1. trigonal As2 Na2 Th1 [P-3m1]: HISS computed smallest direct gap 2.278 eV
2. triclinic Cl1 Cu1 I1 [P-1]: DFT (PBEsol) formation energy -0.44 eV/atom
3. orthorhombic Al2 As3 In1 [Pmn2_1], Pb-for-In substitution, 1 in every 4 substituted: DFT (LDA) (remark: doubtful: it includes the strain energy of another functional's geometry) substitution energy 1.30 eV
4. monoclinic Ag2 Hg1 S2 Sn1 Te2 [C2], Tl-for-Hg substitution, 1 in every 4 substituted: MACE-MPA-0 (machine-learned potential) substitution energy 0.01 eV
5. hexagonal Nb2 Se3 Te1 [P-6m2], As-for-Te substitution, 1 in every 6 substituted: EV93 density of states within about 0.4 eV of the Fermi level 0.770 states/eV per atom
6. rhombohedral Sn4 Ti6 Zr1 [R-3m], neutral Sn vacancy (10-fold site), 33-atom cell, chemical potentials of the pure elements: PET-OMat-S (machine-learned potential) formation energy 3.29 eV
7. F8 Hf1 Sn2, Ga-for-Sn substitution in a sheet, 1 in every 8 substituted: DFT (PBEsol) (remark: doubtful) ionization energy 5.01 eV
8. tetragonal Ga5 O8 Zn1 [I-4m2], neutral Ga vacancy (6-fold site), cell size N_atoms = 28: HSE12s density of states within about 0.4 eV of the Fermi level 0.253 states/eV per atom
9. monoclinic C1 Ge2 Si1 [Pm], Ga-for-Si substitution (next to 3 C), 1 in every 6 substituted: DFT (PBEsol) (remark: doubtful: the average over energy may be far from the value at the Fermi level itself, and can even change the other way) density of states within about 0.4 eV of the Fermi level 0.088 states/eV per atom
10. monoclinic Hf3 S2 Se6 Ta1 [P2/m]: r2SCAN+D3(BJ) volume 23.6 Å³/atom
11. Cu7PtAu [Imm2]: BEEF-vdW density of states within about 0.4 eV of the Fermi level 0.301 states/eV per atom
12. tetragonal Ga4 La1 Y3 [P4/mmm]: r2SCAN+rVV10+SOC density of states within about 0.4 eV of the Fermi level 0.447 states/eV per atom
13. rhombohedral Al3 Ga1 Mg2 O8 [R3m], neutral Mg vacancy (6-fold site), 56-atom cell, chemical potentials of the pure elements: DFT (r2SCAN) formation energy 9.39 eV
14. triclinic S4 Se4 Sn2 Ti1 Zr1 [P-1]: r2SCAN+D3(BJ) density of states within about 0.4 eV of the Fermi level 0.220 states/eV per atom, energy of mixing from ZrSnS2Se2 and TiSnS2Se2 in the C2/m structure 3.270 meV/atom
15. monoclinic Bi2 Cl1 In1 Se4 [C2/m], neutral Se vacancy (next to 1 Bi and 2 In), 24-atom cell, chemical potentials of the pure elements: rVV10+SOC (remark: doubtful: it includes the strain energy of another functional's geometry) formation energy 1.69 eV
16. Ba2Ag2AsSb [P-6m2]: hybrid DFT (HSE06) (remark: doubtful: it includes the strain energy of another functional's geometry) formation energy -0.92 eV/atom